Computed values

According to r²SCAN, cubic perovskite CsCaF₃ (space group Pm-3m) (gap: G0W0, wavelength: 157, thickness: 500) has a theoretical Kane energy parameter of the lowest vertical band-to-band transition of 7.81 eV.